r2SCAN+D3(BJ) gives a sheet of TaW2S6 [Cm] (1 layer) a formation energy from the elements of -1.00 eV/atom.
DFT-LDA predicts that a (001) film of ZrTiSn (about 8 Å thick (on the ordered crystal's own axes)) (remark: doubtful) has a workfunction of 3.81 eV.
HSE12s gives the (110) LaMg5Sr4 surface [P4/mmm] (11.5 Å film) a calculated energy gap of 0.00 eV.
PET-MAD-S 1.6+D3(BJ) (machine-learned potential) gives AtCl3 [Cmc2_1] a bulk modulus B0 of 12 GPa.
MS-PBEl predicts that CdSnAsSb [R3m] (remark: doubtful: it includes the strain energy of another functional's geometry) has a formation energy from the elements of -0.05 eV/atom.
DFT (PBEsol) gives a neutral W vacancy (VW) (next to 2 Mo and 6 W) in MoW8 [I4/mmm] (27-atom cell) a density of electronic states g(E) within roughly 0.4 eV on either side of the Fermi level of 0.550 states/eV per atom.
optPBE-vdW gives WOBr2I2 [C2/m] a formation energy from the elements of -1.08 eV/atom.
hybrid DFT (HSE06) predicts that Hg4MgTe5 [Cm] has a calculated widest band gap in the vicinity of the Fermi level of 0.272 eV and a calculated energy separation between the highest filled and lowest empty states of 0.272 eV.